Calculated properties

We ran r²SCAN on BaLaIn$_{2}$ (space group No. 139) and found that its mass per unit volume is 6.34 g cm⁻³, its energy relative to competing phases is 43 meV atom⁻¹, its E$_{coh}$ is 3.26 eV per atom and its density of states at the Fermi level is 0.47 per eV per atom.
When CdSnP2 (space group Pna21) is calculated with r²SCAN, averaged at 300 K, the mean hole effective mass m$_{h}$* is 0.56 m_0.
When tungsten oxytribromide (WOBr$_{3}$) (space group No. 71) is calculated with HSE06, the calculated VBM–CBM gap is 1.28 eV.
We ran r²SCAN, of the electrons alone, at long wavelengths on Na$_{2}$BaUOS$_{4}$ (space group No. 6) and found that its RI is 2.476 and its double refraction is 0.375.
When cesium tellurate (Cs$_{2}$TeO$_{4}$) (space group No. 12) is calculated with r²SCAN, the high-frequency dielectric constant is 2.65, the frequency of the lowest-lying optic mode at the zone centre is 33 cm^-1 and the max. Gamma-point phonon frequency (incl. LO/TO splitting) is 818 cm^-1.
When HfPtSi (space group No. 216) is calculated with r²SCAN, the net magnetic moment μ is 0.00 μ_B/atom.
We ran r²SCAN on ZrP$_{2}$O$_{6}$ (space group No. 148) and found that its enthalpy of formation is -2.77 eV per atom.
We ran r²SCAN+D4 with spin-orbit coupling on Ga$_{2}$ICl$_{7}$ (space group No. 5) (element: I) and found that its principal EFG component V$_{zz}$ at I is 199.46 10²¹ V/m², its iodine quadrupole asymmetry parameter is 0.01, its C$_{Q}$(¹²⁷I) is 3318.1 MHz and its highest ¹²⁷I nuclear quadrupole resonance (NQR) frequency is 995.4 MHz.